Calculated properties

cubic perovskite cesium calcium bromide (Pm-3m) was studied in DFT-PBEsol (remark: doubtful), where its m_h* (harmonic average over directions) equals 1.277 m_0.

Within DFT-PBEsol, Sc2CdS4 (Fd-3m) is found to have a m_h* (harmonic average over directions) of 0.411 m_0.

Na6Cl5Br (Cmmm) ((010) biaxial strain, ε = -1.5%) was studied in DFT (r2SCAN), where its m_h* (harmonic average over directions) equals 1.387 m_0.

Within DFT (LDA), ordered Hf0.75Zr0.25O2 (Amm2) (in the Hf3TiO8 lattice) is found to have a m_h* (harmonic average over directions) of 1.125 m_0.

Mo2W2STe7 (Cm) was studied in rev-vdW-DF2, where its m_h* (harmonic average over directions) equals 3.206 m_0.

Within GLLB-SC, Al3InP2As2 (Pmm2) (+0.8% axial strain in the [100] direction) is found to have a m_h* (harmonic average over directions) of 0.307 m_0.

ordered Ga0.2Al0.8N (Imm2) was studied in r2SCAN+D3(BJ) (remark: doubtful), where its m_h* (harmonic average over directions) equals 0.892 m_0.

Sc3GaAlN5 (I4mm) (+0.75% biaxial strain in the (001) plane) was studied in DFT (r2SCAN), where its m_h* (harmonic average over directions) equals 0.344 m_0, its strain energy equals 1.386 meV/atom and its half-trace of the in-plane stress tensor (compression negative) equals 3.021 GPa.

Within GLLB-SC, Zn3SSe2 (Cmc21) (-3% biaxial strain in the (100) plane) is found to have a m_h* (harmonic average over directions) of 0.370 m_0.

Within DFT-PBE, half-Heusler BiCoZr is found to have a m_h* (harmonic average over directions) of 1.213 m_0.

Within GFN1-xTB (tight binding), ZrTi3O8 (C222) (-1% uniaxial strain along [001]) (remark: doubtful) is found to have a m_h* (harmonic average over directions) of 3.684 m_0.

Within DFT (r2SCAN), Na3BiSe3 (P213) (at 2 GPa) is found to have a m_h* (harmonic average over directions) of 1.125 m_0.

Within DFT-PBEsol, ordered Sn0.5Si0.5O2 (R-3m) (remark: doubtful) is found to have a m_h* (harmonic average over directions) of 2.335 m_0.

Within PW91, Cd4PTe2Br (Pmm2) (+2.4% axial strain in the [100] direction) is found to have a m_h* (harmonic average over directions) of 0.360 m_0, a strain energy of 2.324 meV/atom and a tension-positive uniaxial stress of 0.921 GPa.

Mo3WS3Se5 (P3m1) ((0001) biaxial strain, ε = +1.5%) was studied in GFN1-xTB (tight binding), where its m_h* (harmonic average over directions) equals 1.156 m_0, its strain energy equals 4.499 meV/atom and its half-trace of the in-plane stress tensor (compression negative) equals 2.509 GPa.

zinc silicate (I4/mmm) was studied in PBE+U, where its m_h* (harmonic average over directions) equals 1.511 m_0.

Al2GaScN4 (Cm) (under 10 GPa pressure) was studied in MS2, where its m_h* (harmonic average over directions) equals 2.101 m_0.

Within DFT (r2SCAN), Al2YLuO6 (R32) (under 6 GPa pressure) is found to have a m_h* (harmonic average over directions) of 0.936 m_0.

Within DFT-PBE, a two-dimensional structure of InAgI2 (uniaxial Δa/a_0 = -0.8%, with a the shortest lattice vector) (remark: doubtful) is found to have a m_h* (harmonic average over directions) of 0.872 m_0.

Within PBE+U, titanium dioxide (Fd-3m) ((001) biaxial strain, ε = +2.4%) (remark: doubtful) is found to have a m_h* (harmonic average over directions) of 1.415 m_0. Measurements on unstrained TiO2 (anatase, I41/amd) find a hole mass of 0.8 m_e.

Within SCAN, zirconium silicate (F-43m) (remark: doubtful) is found to have a m_h* (harmonic average over directions) of 2.132 m_0.

HfSi2O6 (C222) was studied in DFT (LDA) (remark: doubtful), where its m_h* (harmonic average over directions) equals 1.905 m_0.

Within vdW-DF-C09, InScY2N4 (R3m) ((0001) biaxial strain, ε = -4.5%) is found to have a m_h* (harmonic average over directions) of 0.417 m_0.

spinel MgGa2O4 (Fd-3m) (-3% biaxial strain in the (001) plane, other dimensions held) was studied in DFT-PBEsol (remark: doubtful), where its m_h* (harmonic average over directions) equals 1.361 m_0.

Li2ZrF6 (P-31m) (+1% biaxial strain in the (0001) plane, other dimensions held) was studied in SCAN (remark: doubtful), where its m_h* (harmonic average over directions) equals 2.219 m_0.

Al2YLaO6 (I-42m) (-1.6% axial strain in the [100] direction) was studied in DFT-PBEsol, where its m_h* (harmonic average over directions) equals 0.978 m_0, its strain energy equals 2.649 meV/atom and its tension-positive uniaxial stress equals -5.137 GPa.

Within DFT (LDA), ZnMgSi2O6 (Pmc2_1) is found to have a m_h* (harmonic average over directions) of 3.687 m_0.

Within DFT-PBE, InSc6N7 (R-3m) (+2.25% axial strain in the [11-20] direction) (remark: doubtful: the gap is so narrow that the bands may be inverted) is found to have a m_h* (harmonic average over directions) of 0.399 m_0.

Within PBEsol+U, TiZrSr2O6 (Amm2) is found to have a m_h* (harmonic average over directions) of 1.716 m_0.

Within DFT-PBEsol, lithium zinc phosphide (F-43m) is found to have a m_h* (harmonic average over directions) of 0.220 m_0.

zinc pyroarsenate (C2/m) ((010) biaxial strain, ε = +1%) was studied in DFT (r2SCAN), where its m_h* (harmonic average over directions) equals 1.554 m_0, its strain energy equals 1.157 meV/atom and its half-trace of the in-plane stress tensor (compression negative) equals 1.681 GPa.

Within rev-vdW-DF2, NiN6H12O4 (C2/m) (+2.4% uniaxial strain along [010]) (remark: doubtful) is found to have a m_h* (harmonic average over directions) of 4.868 m_0.